Computed values

| compound | symmetry | theory | remark | ΔE_mix vs. P-1 CaCl₄ and P-1 CaBr₄ [meV/atom] |
|---|---|---|---|---|
| Ca₂Br₇Cl | P1 | rVV10 | doubtful: it includes the strain energy of another functional's geometry | 24.20 |